According to rVV10, fcc Ar (Fm-3m) (at 4 GPa) (remark: doubtful) has a directionally averaged hole effective mass (harmonic mean) of 1.488 m₀. According to PBEsol, GaLuB2O6 (No. 148) (+1.5% biaxial strain parallel to (0001)) has a directionally averaged hole effective mass (harmonic mean) of 1.899 m₀, a strain energy per atom of 4.810 meV per atom and an average of the two in-plane principal stresses (tension taken as positive) of 5.450 GPa. At the r2SCAN level, FePb2H6 (No. 225) (remark: doubtful) shows a directionally averaged hole effective mass (harmonic mean) of 4.319 m₀. According to r²SCAN+D3(BJ), Ag2Ba2Te2Se (No. 12) has a directionally averaged hole effective mass (harmonic mean) of 0.414 m₀. According to PBEsol, PdCs2O2 (No. 71) (using the Rb2PdO2 cell parameters) has a directionally averaged hole effective mass (harmonic mean) of 1.145 m₀, a modulus of rigidity (Hill average) of 39.30 GPa, a Hill Young's modulus E_H of 104.1 GPa, a Poisson's ratio ν_H in the Hill approximation of 0.325 and a polycrystalline longitudinal sound velocity of 4.447 km/s. According to EV93, ordered Ba0.5Sr0.5ScF5 (No. 5) (remark: doubtful) has a directionally averaged hole effective mass (harmonic mean) of 8.612 m₀. According to r²SCAN+D4, ordered Bi2S1.5Te1.5 (No. 8) has a directionally averaged hole effective mass (harmonic mean) of 1.619 m₀. According to r2SCAN, Rb2CsI3Br6 (No. 12) (remark: doubtful) has a directionally averaged hole effective mass (harmonic mean) of 1.382 m₀.